Calculated properties

Q: What does ωB97M-V//ωB97X-D3(BJ) give for the cleavage of an isolated Al(NCO)⁻ ion into Al⁻ and neutral NCO (remark: not checked against measurements; more diffuse functions might bind the anion more)?
A: The dissociation energy D_0 is 5.12 eV.